{"formula": "triclinic CuV2F12 (copper vanadium fluoride)", "sg": "P-1", "xc": "r2SCAN+U+rVV10", "density [g/cm³]": 3.67, "energy above competing phases [meV/atom]": -16}
{"formula": "NaCa3Dy2Ru6AlSi5", "sg": "P4mm", "xc": "r2SCAN", "density [g/cm³]": 5.62, "energy above competing phases [meV/atom]": 41, "states at Fermi level [per eV per atom]": 0.48}